Simulation summary

Mg2CuIn in Cmmm
functional: r²SCAN+rVV10
E_form: 0.00 eV/atom

Cu2MgSiSe2Te2 in C2
functional: PET-OMat-S (machine-learned potential)
E_form: -0.39 eV/atom

InGaAl2P4 in P-42m, no. 111, +1.6% uniaxial strain along [001]
functional: r²SCAN
average transverse strain: -0.505 %

SnGe5Si2 in I-4
functional: PBEsol
E_form: 0.03 eV/atom

PtCu2 in P-62m, no. 189
functional: MACE-MPA-0 (machine-learned potential)
E_form: -0.07 eV/atom

CoAuBi3 in P2_1/m, no. 11
functional: r²SCAN
volume per atom: 24.8 Å³ per atom

LaBiO4 in C2/c, no. 15
functional: SevenNet-l3i5 (machine-learned potential)
remark: without LO-TO splitting
top zone-centre optical mode: 586 cm⁻¹

Pb3Sn3S2Se4 in P-3m1, +2.25% uniaxial strain along [1-100], other dimensions held
functional: HISS+SOC
computed VBM–CBM gap: 0.00 eV

LuRu in Pm-3m, no. 221
functional: rSCAN
electronic DOS in a window of about ±0.4 eV centered on the Fermi energy: 0.896 states/eV per atom

Cu4TiTe4 in I-42m, no. 121
functional: PET-OMAD-S (machine-learned potential)
lowest optical phonon frequency at Γ (imaginary shown as negative): 55.78 cm⁻¹

chalcopyrite AgAlS2 in I-42d, no. 122, +2.4% biaxial strain in the (110) plane, other dimensions held
functional: r²SCAN
lowest optical phonon frequency at Γ (imaginary shown as negative): 39.12 cm⁻¹

RuRh2Pt in I-4m2, no. 119
functional: PBEsol
electronic DOS in a window of about ±0.2 eV centered on the Fermi energy: 1.180 states/eV per atom
Fermi velocity averaged over the Fermi surface: 4.482 10⁵ m/s

WTaAl10 in P312, no. 149
functional: SG4
E_form: -0.17 eV/atom

Li6PO5I in F-43m, no. 216
functional: PBEsol
lowest optical phonon frequency at Γ (imaginary shown as negative): 121.0 cm⁻¹
mean high-frequency relative permittivity: 3.169
directionally averaged long-wavelength refractive index: 1.780
refractive index difference ne − no: 0.000

LiPbBi in P4/nmm, no. 129
functional: PET-OMAD-S+D3(BJ) (machine-learned potential)
elastic tensor component C44: 6.50 GPa
ν_VRH: 0.352
polycrystalline longitudinal sound velocity: 2.557 km/s
transverse elastic wave velocity in the polycrystal: 1.220 km/s
Debye temperature (elastic): 140.1 K

Sc3YAl2N6 in P-3m1
functional: PET-OMAD-S (machine-learned potential)
elastic tensor component C44: 125.8 GPa
ν_VRH: 0.241
polycrystalline longitudinal sound velocity: 8.929 km/s
transverse elastic wave velocity in the polycrystal: 5.216 km/s
Debye temperature (elastic): 781.5 K

TaV4W in F-43m
functional: PBEsol
free-carrier plasma energy averaged over all directions: 3.582 eV
ρ0λ averaged over transport directions: 19.83 10⁻¹⁶ Ω m²
ν_VRH: 0.324
polycrystalline longitudinal sound velocity: 5.685 km/s
transverse elastic wave velocity in the polycrystal: 2.900 km/s
Debye temperature (elastic): 399.4 K

zinc-blende InN, -0.8% biaxial strain in the (001) plane
functional: vdW-DF2
lowest optical phonon frequency at Γ (imaginary shown as negative): 408.9 cm⁻¹

SnGe3Se3Te in Pm, -0.8% biaxial strain in the (001) plane
functional: r²SCAN+rVV10
remark: without LO-TO splitting
top zone-centre optical mode: 224 cm⁻¹

MgNbCu4 in F-43m, no. 216
functional: PBEsol
resistivity ρ at 300 K: 44.4 uOhm cm

MnPd in Cmmm
functional: LDA
remark: not the ground state
net magnetic moment μ: 2.07 μB/atom

SrSiN2 in Cmce, no. 64
functional: r²SCAN
CBM effective mass: 0.44 m_e

CsNCO in R3m, no. 160
functional: PBEsol
static relative permittivity: 4.6

CaFe2I6 in C2/m, no. 12
functional: r²SCAN+rVV10
E_form: -1.07 eV/atom